Simulation summary

According to a learned potential, on slabs that it relaxed and DFT didn't, monoclinic indium gallium zinc oxide (ZnInGaO$_4$) (P2/m) has an average surface energy of the equilibrium crystal shape from slabs relaxed with a machine-learned potential rather than DFT of 0.84 J m-2, a fractional contribution of the dominant facet family to the Wulff surface area, using MLFF-relaxed rather than DFT-relaxed slabs of 53 %, a flatness of the equilibrium crystal shape from slabs relaxed with a machine-learning potential rather than DFT of 2.04, an equilibrium morphology elongation (slabs optimised with an ML potential, not with DFT) of 1.04 and a sphericity of the equilibrium crystal shape from slabs relaxed with a machine-learning potential rather than DFT of 0.78.

According to a learned potential, on slabs that it relaxed and DFT didn't, LaPd5Si (P4/mmm) has an average surface energy of the equilibrium crystal shape from slabs relaxed with a machine-learned potential rather than DFT of 1.71 J m-2, a fractional contribution of the dominant facet family to the Wulff surface area, using MLFF-relaxed rather than DFT-relaxed slabs of 33 %, a flatness of the equilibrium crystal shape from slabs relaxed with a machine-learning potential rather than DFT of 1, an equilibrium morphology elongation (slabs optimised with an ML potential, not with DFT) of 1.01 and a sphericity of the equilibrium crystal shape from slabs relaxed with a machine-learning potential rather than DFT of 0.97.

At the a learned potential, on slabs that it relaxed and DFT didn't level, Sc3Ni8Si4 (Fm-3m) shows an average surface energy of the equilibrium crystal shape from slabs relaxed with a machine-learned potential rather than DFT of 2.12 J m-2, a fractional contribution of the dominant facet family to the Wulff surface area, using MLFF-relaxed rather than DFT-relaxed slabs of 56 %, a flatness of the equilibrium crystal shape from slabs relaxed with a machine-learning potential rather than DFT of 1, an equilibrium morphology elongation (slabs optimised with an ML potential, not with DFT) of 1 and a sphericity of the equilibrium crystal shape from slabs relaxed with a machine-learning potential rather than DFT of 0.97.

At the a learned potential, on slabs that it relaxed and DFT didn't level, cubic scandium gallium oxide (Sc$_3$Ga$_5$O$_{12}$) (Ia$\bar{3}$d) shows an average surface energy of the equilibrium crystal shape from slabs relaxed with a machine-learned potential rather than DFT of 1.70 J m-2, a fractional contribution of the dominant facet family to the Wulff surface area, using MLFF-relaxed rather than DFT-relaxed slabs of 78 %, a flatness of the equilibrium crystal shape from slabs relaxed with a machine-learning potential rather than DFT of 1, an equilibrium morphology elongation (slabs optimised with an ML potential, not with DFT) of 1 and a sphericity of the equilibrium crystal shape from slabs relaxed with a machine-learning potential rather than DFT of 0.96.

According to a learned potential, on slabs that it relaxed and DFT didn't, tetragonal copper aluminum phosphide (CuAl$_4$P$_7$) (I4$_1$/a) has an average surface energy of the equilibrium crystal shape from slabs relaxed with a machine-learned potential rather than DFT of 0.94 J m-2, a fractional contribution of the dominant facet family to the Wulff surface area, using MLFF-relaxed rather than DFT-relaxed slabs of 53 %, a flatness of the equilibrium crystal shape from slabs relaxed with a machine-learning potential rather than DFT of 1.15, an equilibrium morphology elongation (slabs optimised with an ML potential, not with DFT) of 1 and a sphericity of the equilibrium crystal shape from slabs relaxed with a machine-learning potential rather than DFT of 0.94.

At the a learned potential, on slabs that it relaxed and DFT didn't level, tetragonal Li$_2$CdGeO$_4$ (I$\bar{4}$2m) (face: (0 0 1)) shows an average surface energy of the equilibrium crystal shape from slabs relaxed with a machine-learned potential rather than DFT of 1.16 J m-2, a fractional contribution of the dominant facet family to the Wulff surface area, using MLFF-relaxed rather than DFT-relaxed slabs of 63 %, a flatness of the equilibrium crystal shape from slabs relaxed with a machine-learning potential rather than DFT of 1.22, an equilibrium morphology elongation (slabs optimised with an ML potential, not with DFT) of 1, a sphericity of the equilibrium crystal shape from slabs relaxed with a machine-learning potential rather than DFT of 0.92 and an area fraction of {001} facets in the Wulff shape (MLIP-relaxed slabs, no DFT relaxation) of 19 %.

According to a learned potential, on slabs that it relaxed and DFT didn't, hexagonal Os-Zn compound OsZn$_2$ (P6$_3$/mmc) (face: (0 0 1)) has an average surface energy of the equilibrium crystal shape from slabs relaxed with a machine-learned potential rather than DFT of 1.35 J m-2, a fractional contribution of the dominant facet family to the Wulff surface area, using MLFF-relaxed rather than DFT-relaxed slabs of 46 %, a flatness of the equilibrium crystal shape from slabs relaxed with a machine-learning potential rather than DFT of 1.45, an equilibrium morphology elongation (slabs optimised with an ML potential, not with DFT) of 1, a sphericity of the equilibrium crystal shape from slabs relaxed with a machine-learning potential rather than DFT of 0.89 and an area fraction of {001} facets in the Wulff shape (MLIP-relaxed slabs, no DFT relaxation) of 36 %.

According to a learned potential, on slabs that it relaxed and DFT didn't, spinel nickel germanate has an average surface energy of the equilibrium crystal shape from slabs relaxed with a machine-learned potential rather than DFT of 1.97 J m-2, a fractional contribution of the dominant facet family to the Wulff surface area, using MLFF-relaxed rather than DFT-relaxed slabs of 39 %, a flatness of the equilibrium crystal shape from slabs relaxed with a machine-learning potential rather than DFT of 1, an equilibrium morphology elongation (slabs optimised with an ML potential, not with DFT) of 1 and a sphericity of the equilibrium crystal shape from slabs relaxed with a machine-learning potential rather than DFT of 0.95.

According to a learned potential, on slabs that it relaxed and DFT didn't, KBa3TaO6 (R-3c) has an average surface energy of the equilibrium crystal shape from slabs relaxed with a machine-learned potential rather than DFT of 0.91 J m-2, a fractional contribution of the dominant facet family to the Wulff surface area, using MLFF-relaxed rather than DFT-relaxed slabs of 38 %, a flatness of the equilibrium crystal shape from slabs relaxed with a machine-learning potential rather than DFT of 1, an equilibrium morphology elongation (slabs optimised with an ML potential, not with DFT) of 1.09 and a sphericity of the equilibrium crystal shape from slabs relaxed with a machine-learning potential rather than DFT of 0.95.

At the a learned potential, on slabs that it relaxed and DFT didn't level, X1-LSO shows an average surface energy of the equilibrium crystal shape from slabs relaxed with a machine-learned potential rather than DFT of 1.12 J m-2, a fractional contribution of the dominant facet family to the Wulff surface area, using MLFF-relaxed rather than DFT-relaxed slabs of 34 %, a flatness of the equilibrium crystal shape from slabs relaxed with a machine-learning potential rather than DFT of 1.16, an equilibrium morphology elongation (slabs optimised with an ML potential, not with DFT) of 1.42 and a sphericity of the equilibrium crystal shape from slabs relaxed with a machine-learning potential rather than DFT of 0.86.

At the a learned potential, on slabs that it relaxed and DFT didn't level, tetragonal Na$_2$CdGeO$_4$ (I$\bar{4}$2m) (face: (0 0 1)) shows an average surface energy of the equilibrium crystal shape from slabs relaxed with a machine-learned potential rather than DFT of 0.90 J m-2, a fractional contribution of the dominant facet family to the Wulff surface area, using MLFF-relaxed rather than DFT-relaxed slabs of 46 %, a flatness of the equilibrium crystal shape from slabs relaxed with a machine-learning potential rather than DFT of 1, an equilibrium morphology elongation (slabs optimised with an ML potential, not with DFT) of 1.12, a sphericity of the equilibrium crystal shape from slabs relaxed with a machine-learning potential rather than DFT of 0.90 and an area fraction of {001} facets in the Wulff shape (MLIP-relaxed slabs, no DFT relaxation) of 12 %.

According to a learned potential, on slabs that it relaxed and DFT didn't, monoclinic calcium titanium tin oxide (CaTi$_4$Sn$_3$O$_{12}$) (P2$_1$/m) has an average surface energy of the equilibrium crystal shape from slabs relaxed with a machine-learned potential rather than DFT of 0.58 J m-2, a fractional contribution of the dominant facet family to the Wulff surface area, using MLFF-relaxed rather than DFT-relaxed slabs of 32 %, a flatness of the equilibrium crystal shape from slabs relaxed with a machine-learning potential rather than DFT of 1.57, an equilibrium morphology elongation (slabs optimised with an ML potential, not with DFT) of 1.4 and a sphericity of the equilibrium crystal shape from slabs relaxed with a machine-learning potential rather than DFT of 0.86.

At the a learned potential, on slabs that it relaxed and DFT didn't level, cubic yttrium nickel oxide (Y$_2$Ni$_2$O$_7$) (Fd$\bar{3}$m) shows an average surface energy of the equilibrium crystal shape from slabs relaxed with a machine-learned potential rather than DFT of 1.60 J m-2, a fractional contribution of the dominant facet family to the Wulff surface area, using MLFF-relaxed rather than DFT-relaxed slabs of 41 %, a flatness of the equilibrium crystal shape from slabs relaxed with a machine-learning potential rather than DFT of 1, an equilibrium morphology elongation (slabs optimised with an ML potential, not with DFT) of 1 and a sphericity of the equilibrium crystal shape from slabs relaxed with a machine-learning potential rather than DFT of 0.95.

At the a learned potential, on slabs that it relaxed and DFT didn't level, orthorhombic lead dioxide (PbO$_2$) (Pbcn) shows an average surface energy of the equilibrium crystal shape from slabs relaxed with a machine-learned potential rather than DFT of 1.09 J m-2, a fractional contribution of the dominant facet family to the Wulff surface area, using MLFF-relaxed rather than DFT-relaxed slabs of 54 %, a flatness of the equilibrium crystal shape from slabs relaxed with a machine-learning potential rather than DFT of 1.02, an equilibrium morphology elongation (slabs optimised with an ML potential, not with DFT) of 1.05 and a sphericity of the equilibrium crystal shape from slabs relaxed with a machine-learning potential rather than DFT of 0.94.

At the a learned potential, on slabs that it relaxed and DFT didn't level, orthorhombic lanthanum bismuth nitride (La$_3$BiN) (Cmcm) shows an average surface energy of the equilibrium crystal shape from slabs relaxed with a machine-learned potential rather than DFT of 0.75 J m-2, a fractional contribution of the dominant facet family to the Wulff surface area, using MLFF-relaxed rather than DFT-relaxed slabs of 36 %, a flatness of the equilibrium crystal shape from slabs relaxed with a machine-learning potential rather than DFT of 1.39, an equilibrium morphology elongation (slabs optimised with an ML potential, not with DFT) of 1.02 and a sphericity of the equilibrium crystal shape from slabs relaxed with a machine-learning potential rather than DFT of 0.90.

At the a learned potential, on slabs that it relaxed and DFT didn't level, trigonal GdScTeO$_6$ (P321) shows an average surface energy of the equilibrium crystal shape from slabs relaxed with a machine-learned potential rather than DFT of 1.49 J m-2, a fractional contribution of the dominant facet family to the Wulff surface area, using MLFF-relaxed rather than DFT-relaxed slabs of 59 %, a flatness of the equilibrium crystal shape from slabs relaxed with a machine-learning potential rather than DFT of 1.05, an equilibrium morphology elongation (slabs optimised with an ML potential, not with DFT) of 1 and a sphericity of the equilibrium crystal shape from slabs relaxed with a machine-learning potential rather than DFT of 0.95.

At the a learned potential, on slabs that it relaxed and DFT didn't level, Ba3VO5 (P4/mmm) shows an average surface energy of the equilibrium crystal shape from slabs relaxed with a machine-learned potential rather than DFT of 0.71 J m-2, a fractional contribution of the dominant facet family to the Wulff surface area, using MLFF-relaxed rather than DFT-relaxed slabs of 40 %, a flatness of the equilibrium crystal shape from slabs relaxed with a machine-learning potential rather than DFT of 1.35, an equilibrium morphology elongation (slabs optimised with an ML potential, not with DFT) of 1 and a sphericity of the equilibrium crystal shape from slabs relaxed with a machine-learning potential rather than DFT of 0.87.

At the a learned potential, on slabs that it relaxed and DFT didn't level, triclinic tin tantalum oxide (SnTa$_2$O$_6$) (P$\bar{1}$) shows an average surface energy of the equilibrium crystal shape from slabs relaxed with a machine-learned potential rather than DFT of 0.24 J m-2, a fractional contribution of the dominant facet family to the Wulff surface area, using MLFF-relaxed rather than DFT-relaxed slabs of 75 %, a flatness of the equilibrium crystal shape from slabs relaxed with a machine-learning potential rather than DFT of 5.72, an equilibrium morphology elongation (slabs optimised with an ML potential, not with DFT) of 1.17 and a sphericity of the equilibrium crystal shape from slabs relaxed with a machine-learning potential rather than DFT of 0.54.

According to a learned potential, on slabs that it relaxed and DFT didn't, tetragonal Ti$_4$Ge$_4$Sb$_3$Te (P4/nmm) has an average surface energy of the equilibrium crystal shape from slabs relaxed with a machine-learned potential rather than DFT of 0.71 J m-2, a fractional contribution of the dominant facet family to the Wulff surface area, using MLFF-relaxed rather than DFT-relaxed slabs of 64 %, a flatness of the equilibrium crystal shape from slabs relaxed with a machine-learning potential rather than DFT of 3.77, an equilibrium morphology elongation (slabs optimised with an ML potential, not with DFT) of 1 and a sphericity of the equilibrium crystal shape from slabs relaxed with a machine-learning potential rather than DFT of 0.70.

At the a learned potential, on slabs that it relaxed and DFT didn't level, cubic Zn$_2$O(SeO$_3$) (P2$_1$3) shows an average surface energy of the equilibrium crystal shape from slabs relaxed with a machine-learned potential rather than DFT of 0.77 J m-2, a fractional contribution of the dominant facet family to the Wulff surface area, using MLFF-relaxed rather than DFT-relaxed slabs of 81 %, a flatness of the equilibrium crystal shape from slabs relaxed with a machine-learning potential rather than DFT of 1, an equilibrium morphology elongation (slabs optimised with an ML potential, not with DFT) of 1 and a sphericity of the equilibrium crystal shape from slabs relaxed with a machine-learning potential rather than DFT of 0.93.

According to a learned potential, on slabs that it relaxed and DFT didn't, Cr3TeSe3 (P63/m) has an average surface energy of the equilibrium crystal shape from slabs relaxed with a machine-learned potential rather than DFT of 0.59 J m-2, a fractional contribution of the dominant facet family to the Wulff surface area, using MLFF-relaxed rather than DFT-relaxed slabs of 30 %, a flatness of the equilibrium crystal shape from slabs relaxed with a machine-learning potential rather than DFT of 1, an equilibrium morphology elongation (slabs optimised with an ML potential, not with DFT) of 1.47 and a sphericity of the equilibrium crystal shape from slabs relaxed with a machine-learning potential rather than DFT of 0.95.

According to a learned potential, on slabs that it relaxed and DFT didn't, Pd5ZnI (P4/mmm) (face: (0 0 1)) has an average surface energy of the equilibrium crystal shape from slabs relaxed with a machine-learned potential rather than DFT of 1.11 J m-2, a fractional contribution of the dominant facet family to the Wulff surface area, using MLFF-relaxed rather than DFT-relaxed slabs of 34 %, a flatness of the equilibrium crystal shape from slabs relaxed with a machine-learning potential rather than DFT of 1.6, an equilibrium morphology elongation (slabs optimised with an ML potential, not with DFT) of 1, a sphericity of the equilibrium crystal shape from slabs relaxed with a machine-learning potential rather than DFT of 0.91 and an area fraction of {001} facets in the Wulff shape (MLIP-relaxed slabs, no DFT relaxation) of 34 %.

At the a learned potential, on slabs that it relaxed and DFT didn't level, Tm2Fe2Br (P63/mmc) (face: (0 0 1)) shows an average surface energy of the equilibrium crystal shape from slabs relaxed with a machine-learned potential rather than DFT of 0.88 J m-2, a fractional contribution of the dominant facet family to the Wulff surface area, using MLFF-relaxed rather than DFT-relaxed slabs of 54 %, a flatness of the equilibrium crystal shape from slabs relaxed with a machine-learning potential rather than DFT of 2.63, an equilibrium morphology elongation (slabs optimised with an ML potential, not with DFT) of 1, a sphericity of the equilibrium crystal shape from slabs relaxed with a machine-learning potential rather than DFT of 0.80 and an area fraction of {001} facets in the Wulff shape (MLIP-relaxed slabs, no DFT relaxation) of 54 %.

At the a learned potential, on slabs that it relaxed and DFT didn't level, trigonal Zr$_7$Se$_2$S$_{12}$ (P$\bar{3}$) shows an average surface energy of the equilibrium crystal shape from slabs relaxed with a machine-learned potential rather than DFT of 0.41 J m-2, a fractional contribution of the dominant facet family to the Wulff surface area, using MLFF-relaxed rather than DFT-relaxed slabs of 59 %, a flatness of the equilibrium crystal shape from slabs relaxed with a machine-learning potential rather than DFT of 3.73, an equilibrium morphology elongation (slabs optimised with an ML potential, not with DFT) of 1 and a sphericity of the equilibrium crystal shape from slabs relaxed with a machine-learning potential rather than DFT of 0.72.